DFT results

Task: estimate the r2SCAN+rVV10 result for a neutral S interstitial in W2VReS8 (Pmm2) (24-atom cell, from the pure elements) (remark: doubtful: it includes the strain energy of another functional's geometry).
Answer: formation energy E_f 2.60 eV

Q: What does r2SCAN+SOC give for a neutral missing W atom (site 1 of 3) in orthorhombic Mo6W5Ta (Immm) (vs. pure elements, 24 atoms/cell) (remark: doubtful: it includes the strain energy of another functional's geometry)?
A: The formation energy E_f is 4.01 eV.

Q: What does GGA-PBEsol give for a neutral vanadium antisite on the W site (14-fold site) in tetragonal W5V4 (I4/mmm) (supercell size: 27 atoms, chemical potential limit: W-rich)?
A: The formation energy E_f is 0.37 eV.

Task: estimate the HSE result for a neutral missing S atom (next to 4 Rh) in tetragonal NiRh5S8 (I-4m2) (vs. pure elements, 28 atoms/cell) (remark: doubtful: it includes the strain energy of another functional's geometry).
Answer: formation energy E_f 2.38 eV